Calculated properties

Compound  Symmetry  Case  Functional  Remark  Result
amorphous In-Ga-Zn-O (In:Ga:Zn = 1:1:2)  -  O atom (neighbours Ga at 1.86 Å (which has 4 O), Zn at 1.91 Å (4 O), In at 2.13 Å (3 O); 3.41 Å from the defect) at an O vacancy (charge 0; the missing O was bonded to 1 In, 1 Ga and 2 Zn; nearest metals In at 1.5 Å, Zn at 2.2 Å, Zn at 2.3 Å, Ga at 2.7 Å and Zn at 3.5 Å), broadening of 1 eV, energy axis shifted so the ZnO peak matches experiment  r²SCAN with half a core hole  such values missed their lab check; a learned potential made the glass  photon energy at which the O K-edge absorption cross section first reaches 0.25 Mb 531.95 eV; E_centroid (O K-edge XAS, 528–548 eV) 538.71 eV; energy of the 1st of 3 peaks in the oxygen K-edge X-ray absorption spectrum 537.5 eV; photon energy of O K-edge absorption peak 2 of 3 542.0 eV; hν at O K-edge XAS peak 3 of 3 545.6 eV
polar orthorhombic ZrO2 with both Ge substitution (6.25% of cation sites) and uncompensated O-site vacancies (1.56% of O sites)  -  zero external stress, random alloy modelled by one Zr30Ge2O63 SQS  r2SCAN  not checked against measurements  mean static k value at fixed strain 26.7; mean electronic dielectric constant 5.03; static dielectric tensor component ε_11 at fixed strain, with 1 along the long axis a 22.5; clamped static relative permittivity along b 28.0; static relative permittivity ε_r along the polar c-axis at constant strain 29.6
W  Im-3m  Cr on W's site  PBEsol + defect scattering theory  spin-orbit coupling would change it  residual resistivity per atomic percent in the dilute limit 0.300 μΩ cm per at.%
W2N  I41/amd  Ta hopping between interstitial positions  PBEsol on r²SCAN geometries  not checked against measurements; the host's order may not be its lowest; a lower path may be missing  migration energy along [100] 1.16 eV; migration energy for three-dimensional diffusion 1.73 eV; solution energy at the highest saddle point, relative to bulk Ta 8.76 eV; diffusion barrier between interstitial sites, excluding paths that rest on a host atom's site 0.74 eV
amorphous In-Ga-Zn oxide (In:Ga:Zn = 1:3:6)  -  Ga atom (neighbours O at 1.90, 1.93, 1.97, 2.00 and 2.13 Å; H at 1.78 Å; nearest metal Ga at 2.75 Å; 1.78 Å from the defect) at interstitial H (charge 0; as H on metal; nearest metals Ga at 1.8 Å, Ga at 2.5 Å, Zn at 2.7 Å, Zn at 3.1 Å and Zn at 3.3 Å)  HSE06 on r²SCAN geometries  a learned potential made the glass; this method's Ga and In couplings were 30 to 70% too small in two measured radicals; the isotropic part lacks core polarization; this form is never the stable one in HSE06  isotropic ⁶⁹Ga hyperfine interaction A_iso -300 MHz; smallest-magnitude principal component of the ⁶⁹Ga HFC tensor -259 MHz; intermediate-magnitude ⁶⁹Ga A-tensor principal component -318 MHz; ⁶⁹Ga hyperfine principal value (largest in magnitude) -322 MHz
Si–N hydrolysis at Si(OH)2-NH in cyclic Si(OH)2NH(SiH2NH)2 (silicon nitride cluster model, aq, H3PO4-assisted)  -  3 additional explicit water molecules, 1 M etchant, associative mechanism  LC-ωPBE-D3(BJ)/SMD//B3LYP-D4  this method missed its lab check  G_rel of the reactant complex (RC) at 25 °C, with the infinitely separated reactants set to zero 9.2 kJ/mol; Gibbs energy of activation Δ‡G for TS1 measured from the isolated reactants (formation of the Si-O bond, 25 °C) 38.1 kJ/mol; Gibbs free energy of the first intermediate (adduct) relative to the separated reactants at 25 °C 17.0 kJ/mol; relative free energy at 25 °C of the adduct formed as the second intermediate, with the sum of the isolated reactants set to zero 17.4 kJ/mol; Gibbs energy ΔG of transition state 3 (hydrogen transfer step) with respect to infinitely separated reactants at 25 °C 23.0 kJ/mol; Gibbs free energy change for forming the third intermediate (adduct) from the isolated reactants at 25 °C 15.7 kJ/mol
N-covered Cu(110) at a coverage of 2.8 N atoms/nm², starting from the clean surface  -  reaction NH3(g) → N(surface) + 3/2 H2(g), in-plane supercell area: 0.72 nm2  rev-vdW-DF2//r²SCAN+rVV10  r2SCAN+rVV10 missed its lab check  average ΔE of reaction over the coverage range from zero to the present coverage 1.65 eV
SiCl3CH3* → CH3* + SiCl3* on Ni(111)  -  -  harmonic transition-state theory on RPBE//rev-vdW-DF2  the path may rise further; only an estimate, as no saddle converged; further bonds break past the saddle  log10 of the backward rate constant in site⁻¹ s⁻¹ at 300 °C and unit coverages 5.7; log10 γ at 300 °C, γ = reaction probability per gas-surface collision -14.9
B at the (20-21)[1-210] symmetric tilt grain boundary in hcp Ru  -  one solute atom per 0.72 nm²  PBEsol  only its sign in r2SCAN was checked against measurements  Rice-Wang ΔW_sep per solute, no solute migration to a better surface site after cleavage (< 0 embrittling) 0.29 eV
a-InGaZnO4 model prepared by cooling at 3 K/ps  -  O atom (bonded to 1 In and 2 Ga; 1.71 Å from the defect) at interstitial H (charge +1; as a hydroxyl; nearest metals Zn at 2.4 Å, Zn at 2.4 Å, In at 2.5 Å, Ga at 2.6 Å and Ga at 2.9 Å)  r2SCAN  not checked against measurements; a learned potential made the glass; includes a lasting rearrangement of the glass; without the cell's charged background, about 0.2 eV higher per unit of positive charge; with the core hole its sign may differ  initial-state contribution to the O 1s binding energy shift from the average over O atoms in the defect-free film -0.08 eV; initial-state O 1s core-level shift (CLS) from the same atom's binding energy in the pristine structure 0.33 eV
aqueous conversion of [Cu(NO3)(H2O)3] (tetrahedral, singlet, ligand bound by 1 O) to [Cu(NO3)(H2O)] (linear, singlet, ligand bound by 1 O)  -  balanced by liquid water; ligand, in any protonation state: nitrate  ωB97M-V/SMD//B3LYP-D4 with 12 explicit outer waters and a learned potential's vibrations  not checked against measurements; unsure by about 10 kJ/mol  standard Gibbs energy change at 25 °C 8.0 kJ/mol
vacant O site near the boundary between non-crystalline Al2O3 and non-crystalline InGa3Zn2O8  -  0.4 Å into the amorphous Al2O3 from interface 2, total charge +1, reaction: H in the O vacancy → the vacancy + H on a nearby anion  HSE06  one path at one site in one model; not checked against measurements  energy barrier from the initial state to the transition state 1.78 eV
ZnCl2 + SiH2Cl2 → Zn(SiHCl2)Cl + HCl (silylation, gas phase)  -  -  r²SCAN-D4//ωB97X-D3(BJ)  not checked against measurements  enthalpy of activation at 298 K (singlet pathway, from separated reactants) 142.5 kJ/mol
FeCl2(10-14)  -  reaction Fe* + 2 Cl* → Fe vacancy + FeCl2(g) at a top Fe atom (originally bonded to 5 Cl), in-plane supercell area: 1.50 nm2  r²SCAN+rVV10  not checked against measurements; includes a rearrangement of the surface; the vacancy's form may be peculiar to r2SCAN+rVV10  desorption energy of the etching product 2.41 eV
beta-Si3N4  -  Ti–vacancy complex (TiSi–VN), net charge -1, on the nitrogen lattice site with 3 N–Si bonds of 1.73 Å  r2SCAN  such values missed their lab check  nitrogen 1s initial-state core-level shift (CLS) in binding energy with respect to the pristine crystal, for the one atom with the lower value among 2 inequivalent types 2.4 Å from the center of the defect -1.39 eV; mean N 1s BE shift vs. defect-free bulk in the initial-state approximation (2 atoms 2.4 Å from the defect centre, higher-valued of 2 groups at this distance) -1.13 eV; ΔE_B(N 1s) w.r.t. perfect bulk (initial-state approx., 1 atom, 2.8 Å from defect center) -0.54 eV; initial-state chemical shift of the N 1s binding energy with respect to the defect-free host, averaged over 2 atoms located 2.9 Å from the center of the defect -0.07 eV; initial-state chemical shift of the N 1s binding energy with respect to the defect-free host, averaged over 2 atoms located 3.1 Å from the center of the defect -0.67 eV; initial-state chemical shift of the N 1s binding energy with respect to the defect-free host, averaged over 2 atoms located 3.3 Å from the center of the defect -0.47 eV
gas-phase ion-pair formation e⁻ + AsH2(OSiMe3) → AsH(OSiMe3)⁺ + H⁻ + e⁻  -  -  B2GP-PLYP-D3(BJ)//ωB97X-D3(BJ)  not checked against measurements  0 K thermochemical threshold energy 9.92 eV
aqueous cleavage of the Si-Si bond of Si(SiH3)(PH2)(OH)-SiH3 (a cluster model of silicon with phosphorus) by HF  -  explicit solvation by 3 further H2O, 1 mol dm⁻³ etchant, associative mechanism as an alternative to the lowest route found  LC-ωPBE-D3(BJ)/SMD//B3LYP-D4  this method missed its lab check  effective activation Gibbs energy at 25 °C (maximum rise above the lowest preceding minimum, reactants included) 113.8 kJ/mol
bare Co(0001) slab  -  reaction Ru(EtCp)2 → C14H17Ru* + H* (by C-H scission; Ru(EtCp)2 = bis(ethylcyclopentadienyl)ruthenium) at a full inhibitor layer of 3-hexyne (bound by hexyne → C6H9* + ½ H2; 3.4 per nm²), at a gas pressure of 10 Pa, in a 1.47 nm² simulation cell  transition-state theory on optB88-vdW//r²SCAN+rVV10  not checked against measurements; a higher saddle may lie on the way; an unconfirmed saddle; with estimated vibrations  Arrhenius activation energy referenced to the adsorbed state at 250 °C 2.01 eV; log10 of the surface reaction rate constant relative to the adsorbed state, k in s⁻¹, T = 250 °C -6.3; log10 of the rate constant of the reverse reaction in s⁻¹ at 250 °C 9.7; log10 of the reactive uptake coefficient at 250 °C -16.9
antipolar orthorhombic (Pbca) ZrO2 with Ca on 3.12% of the cation sites and compensating vacancies on 1.56% of the O sites  -  clamped to the polar phase's (111) plane at -1% biaxial strain, in its own lowest orientation, one quasi-random Zr31CaO63 cell  PBEsol  not checked against measurements  min(a_pc, b_pc, c_pc) 5.018 angstrom; intermediate pseudocubic lattice parameter 5.076 angstrom; maximum pseudocubic lattice parameter 5.238 angstrom
gas-phase ion-pair formation e⁻ + InBr3(SMe2) → InBr2(SMe2)⁺ + Br⁻ + e⁻  -  -  PBE0-D3(BJ)//ωB97X-D3(BJ)  not checked against measurements  0 K thermochemical threshold energy 6.77 eV
amorphous Al2O3 with 7.2 OH/nm²  -  reaction O-H* + RuO4 → O-RuO3(OH)*, 1.11 nm² periodic slab model  HSE06-D3(BJ)//r²SCAN+rVV10  r2SCAN+rVV10 missed its lab check on barriers; one patch of a glass that a learned potential made; other bonds change too; the slab has a lower form  transition-state energy relative to the separated reactants 0.55 eV
gaseous Co(acac)2  -  name: bis(acetylacetonato)cobalt  ωB97M-V//ωB97X-D3(BJ)  spin-contaminated  cation relaxation energy (E_relaxed − E_neutral geometry) -0.57 eV
α-quartz SiO2  -  As–N complex (AsSi–NO), charge state +1, C1 symmetry  r2SCAN  -  N–Si bond length at the defect 1.763 angstrom; total spin magnetic moment 1 μB
the gas-phase dissociative electron attachment e⁻ + TaF3 → TaF2 + F⁻  -  -  ωB97M-V//ωB97X-D3(BJ)  not checked against measurements; a ground state's spin is unsure  0 K thermochemical threshold energy 3.37 eV
layer of atomic H on the Co/Si-terminated CoSi(100) surface  -  H coverage of 10.3 atoms/nm²  RPBE on rescaled rev-vdW-DF2 geometries  the same calculation in rev-vdW-DF2 missed its lab check on pure metals; the clean slab may be magnetic; metastable, as a structure with two adatoms bonded lies lower  mean adsorption energy per H atom (H taken from gaseous ½ H2, negative if exothermic) -0.11 eV
In-Zn-O in the amorphous phase (In:Zn at. ratio 1:5)  -  Zn atom (bonded to 4 O; to 5 O without the defect; 2.05 Å from the defect) at an O vacancy (charge +2; the missing O was bonded to 4 Zn; nearest metals Zn at 2.1 Å, Zn at 2.5 Å, Zn at 2.6 Å, Zn at 2.7 Å and Zn at 3.7 Å)  LAK on r²SCAN geometries  such values missed their lab check; a learned potential made the glass; includes a lasting rearrangement of the glass  C_Q(⁶⁷Zn) 15.8 MHz
interstitial H in amorphous In-Ga-Zn oxide (In:Ga:Zn = 1:3:2)  -  168-atom sample no. 8  HSE06 + transition-state theory with r²SCAN prefactors  a learned potential made the glass; the activation energy is too high, to judge by measurements  activation energy for defect diffusion (charge +1, 100–400 °C) 1.14 eV; common logarithm of the pre-exponential diffusion constant D₀ in cm² s⁻¹, charge state +1, 100 to 400 °C -1.6
Si–H oxidation in Si(SiH3)2(OH)–H (Si cluster model) by H2O2(aq)  -  1 M etchant, +3 explicit H2O, multi-step oxidation  ωB97M-V/SMD//B3LYP-D4  this method missed its lab check; probably too high, as this functional overestimates saddles with a long O-O bond  effective activation Gibbs energy at 25 °C (maximum rise above the lowest preceding minimum, reactants included) 132.2 kJ/mol; per-bond log10 TST rate (rate in s⁻¹) for 1 M etchant at T = 25 °C -10.4; log k_2 (Eyring, per bond, k_2 in M⁻¹ s⁻¹, 25 °C, infinite dilution) -10.4
GaAs (F-43m) with 6.25% of the As atoms replaced by Ge (1.4×10²¹ cm⁻³)  -  neutral dopants in a periodic supercell, undoped r2SCAN lattice parameters, without SOC  HSE06 on r²SCAN geometries  this method missed its lab check  computed Δ(E_C − E_V) on doping for the host-like band edges -0.076 eV
the sublimation Ru2(C5H4Me)2(CO)4(s) → Ru2(C5H4Me)2(CO)4(g)  -  molecular crystal, space group P21/c, 2 formula units per primitive cell  r²SCAN-D4//rev-vdW-DF2  the same calculation in rev-vdW-DF2 missed its lab check on differences between like compounds  sublimation energy excluding zero-point and thermal contributions 122.4 kJ/mol; sublimation enthalpy at 298 K, estimated as the static lattice energy magnitude minus 2RT 117.5 kJ/mol; D4 London dispersion contribution to the sublimation energy (no vibrations) 71.5 kJ/mol
bare TiN(100)  -  C atom (bonded to H and 2 C; one of 3 alike) of intact adsorbed benzaldehyde, coverage 0.86 per nm²  r²SCAN ΔSCF on r²SCAN+rVV10 geometries  not checked against measurements  core-level C 1s binding-energy shift (relative to C bonded to H and 2 C in gaseous benzaldehyde, 1.39 and 1.39 Å from its heavy neighbours, after adding the adsorbate-free surface's work function) -3.33 eV; initial-state part of the C 1s shift (relative to C bonded to H and 2 C in gaseous benzaldehyde, 1.39 and 1.39 Å from its heavy neighbours, after adding the adsorbate-free surface's work function) -0.80 eV; final-state (screening) part of the C 1s shift (relative to C bonded to H and 2 C in gaseous benzaldehyde, 1.39 and 1.39 Å from its heavy neighbours, after adding the adsorbate-free surface's work function) -2.53 eV
gaseous Ni(CO)2(NMe3)  -  name: dicarbonyl(trimethylamine)nickel  ωB97M-V//ωB97X-D3(BJ)  more diffuse functions might bind the anion more; the ion is at best metastable  proportion of C 2p character in the extra electron's orbital in the optimised anion structure 58 %; proportion of O 2p character in the extra electron's orbital in the optimised anion structure 19 %; proportion of the added electron's orbital lying outside the occupied shells of the free atoms at the optimized anion geometry 18 %; RMS radius of the excess-electron orbital in the relaxed anion 2.5 angstrom